the tetragonal Zr$_2$Si(101)/cubic Xe(100) interface was studied in r2SCAN+rVV10 with HSE06 band edges (remark: this method failed a lab check: a barrier's change between two metals on one substrate), where its barrier height Φ$_{Bn}$ equals 1.43 eV and its barrier height Φ$_{Bp}$ equals 5.54 eV.

amorphous Al0.5Sr0.5O0.76N0.33 on GaN was studied in r2SCAN with hybrid band edges (remark: a learned potential made the glass; this method failed a lab check: barrier for electrons), where its conduction band offset (Al$_{0.5}$Sr$_{0.5}$O$_{0.76}$N$_{0.33}$ relative to GaN) equals 1.32 eV.

Within r2SCAN+rVV10 with HSE06 band edges, MgO(110) covered by Pt(001) is found to have a barrier height Φ$_{Bn}$ of 3.65 eV.

Fm-3m Au(111) on R-3c GaBO3(10-11) was studied in r2SCAN+rVV10 with HSE06 band edges (remark: this method failed a lab check: a barrier's change between two metals on one substrate), where its barrier height Φ$_{Bn}$ equals 2.80 eV and its barrier height Φ$_{Bp}$ equals 3.50 eV.